Mg₂Cd₂Te₃Se (C2), cobalt substitutional on magnesium (Co_Mg); r2SCAN+rVV10 with HSE06 band edges; zero phonon line (hole capture at charge -1): 1.97 eV; relaxation energy (hole capture at charge -1): 0.19 eV; mean phonon energy (hole capture at charge -1): 19 meV; lower bound on the Huang Rhys factor (hole capture at charge -1): 10.1; classical barrier to nonradiative capture (hole capture at charge -1): 4.19 eV; emission peak if radiative (hole capture at charge -1): 1.78 eV
Zn₂Si₂SbAs₃ (C2), silicon-on-zinc antisite (Si_Zn); r2SCAN with HSE06 band edges (remark: further charges may be stable); unpaired electrons (charge +2): 0.00; unpaired electrons (charge +1): 1; unpaired electrons (charge 0): 0.00
BiB2O4F (P32), Sn on Bi's site; HSE06; transition level above valence band (+1/-1): 2.76 eV; transition level below conduction band (+1/-1): 3.19 eV
monoclinic HfO₂ (P2₁/c), titanium substitutional on hafnium next to the nitrogen interstitial (Ti_Hf–Nᵢ); r2SCAN (remark: a lower state of Ti_Hf–N_i(-4) may be missing; Ti_Hf–N_i can rearrange into a lower defect; N_i(-3) can rearrange into a lower defect; the host may rearrange around N_i(-3); N_i can rearrange into a lower defect); binding energy (positive if they attract) (Ti_Hf(-1) + N_i(-3) → Ti_Hf–N_i(-4)): -0.19 eV
Ba₄SrSn₅O₁₅ (R-3m), oxygen monovacancy (V_O), reduced coordinates (0.5, 0, 0), position 9e; r2SCAN with HSE06 band edges (remark: further charges may be stable; The perfect crystal gains by a distortion that a defect or a carrier set off in another calculation, so it is probably unstable at 0 K, and these numbers are for the undistorted form); transition level above valence band (+2/+1): 2.48 eV; transition level below conduction band (+2/+1): 0.14 eV; transition level above valence band (+1/0): 2.59 eV; transition level below conduction band (+1/0): 0.03 eV
LaMg₃Bi₃ (R-3), tellurium substitutional on bismuth (Te_Bi); r2SCAN+rVV10 with HSE06 band edges (remark: further charges may be stable); unpaired electrons (charge +1): 0.00; unpaired electrons (charge 0): 1
BiPO₄ (101) (P2₁/m), O-terminated, with O and BiP beneath; r2SCAN; filled surface states above valence top: 0.50 eV; empty surface states below conduction bottom: 0.36 eV; tensile surface stress averaged over directions: 1.1 N/m
MgO (Fm-3m), scandium substitutional on magnesium (Sc_Mg); HSE06 (remark: shallow levels aren't counted); highest stable charge: 1 e; lowest stable charge: 0 e
beta-Si₃N₄ (P6₃/m), oxygen substitutional on nitrogen next to a phosphorus substitutional on silicon (O_N–P_Si); r2SCAN; binding energy (positive if they attract) (O_N(+1) + P_Si(+1) → O_N–P_Si(+2)): -1.28 eV
BaCo₀.₅Cr₀.₅P₂O₇ (P-1), random-alloy phase; HSE06; calculated band gap: 3.44 eV
fingerite (Cu₁₁V₆O₂₆), neutral oxygen monovacancy (v_O), Wyckoff 2i, x = 0.27, y = 0.6, z = 0.28, oxygen-rich growth; r2SCAN; formation energy: 2.14 eV
Pb₂ZrTiO₆ (R3m), molybdenum substitutional on titanium (Mo_Ti), at the chemical potential limit most favorable to the defect; r2SCAN with HSE06 band edges; formation energy with Fermi level at valence band top (charge +2): -4.05 eV; formation energy with Fermi level at valence band top (charge +1): -1.69 eV; formation energy with Fermi level at valence band top (charge 0): 0.94 eV; formation energy with Fermi level at valence band top (charge -1): 3.75 eV; formation energy with Fermi level at valence band top (charge -4): 16.39 eV
LaIr₃B₂ (P6/mmm); r2SCAN; states at Fermi level with spin-orbit coupling: 0.33 per eV per atom; cohesive energy with spin-orbit coupling: 6.59 eV/atom
Ga₂₇As₂₆N (P1), self-trapped hole (STH); r2SCAN (remark: no self-trapped carrier was found); trapping energy: 0.00 eV
L12 Pt₃Ag (110) (Pm-3m), PtAg-terminated, with 2 Pt beneath; r2SCAN; work function: 4.93 eV
Pb6B10O21 (P-1), Si on B's site, site 2i at 0.44 0.57 0.8; r2SCAN with HSE06 band edges; transition level above valence band (+1/0): 3.31 eV; transition level below conduction band (+1/0): 1.05 eV
TiV₂O₄ (311) (Fd-3m), terminated by a half layer of V, with 4 O beneath; r2SCAN+U; mean surface energy: 1.61 J/m²; filled surface states above valence top: 0.17 eV; empty surface states below conduction bottom: 0.77 eV; mean tensile surface stress averaged over directions: 0.2 N/m
Y₃AlO₆ (Cmc2₁), chlorine substitutional on oxygen (Cl_O), 4a (0, 0.45, 0.71), allowed μi giving the lowest defect ΔHf; r2SCAN with HSE06 band edges; formation energy with Fermi level at valence band top (charge +1): -2.01 eV; formation energy with Fermi level at valence band top (charge 0): 3.10 eV; formation energy with Fermi level at valence band top (charge -1): 8.34 eV
rhombohedral YOF (R-3m), ruthenium interstitial (Ruᵢ); DD-RSH-CAM (remark: further charges may be stable); zero phonon line (hole capture at charge +1): 5.14 eV; relaxation energy (hole capture at charge +1): 1.64 eV; mean phonon energy (hole capture at charge +1): 57 meV; lower bound on the Huang Rhys factor (hole capture at charge +1): 28.8; classical barrier to nonradiative capture (hole capture at charge +1): 1.88 eV; emission peak if radiative (hole capture at charge +1): 3.51 eV
ZrMo2O8 (Pmn21), (110) surface, ending in O over O, O and Mo; r2SCAN; calculated gap at face: 2.60 eV
Sr2SeS (P4/mmm), (001) surface, ending in SrS over SrSe, from the bulk band edges; r2SCAN+rVV10; ionization energy: 4.56 eV
Ga₇AlAs₈ (110) (F-43m), Ga₄As₄-terminated, with Ga₃AlAs₄ beneath, from the bulk band edges; r2SCAN; electron affinity: 4.12 eV
ThGeO₄ (001) (I4₁/a), terminated by 2 O, with ThGe beneath; r2SCAN; calculated gap at face: 4.54 eV
ScSb₃Te₆ (R-3m), tellurium monovacancy (V_Te), 6c position, (x, y, z) = (0, 0, 0.21), growth chemical potentials minimizing the defect's E_form; r2SCAN+rVV10 with HSE06 band edges (remark: further charges may be stable); formation energy with Fermi level in mid gap: 1.17 eV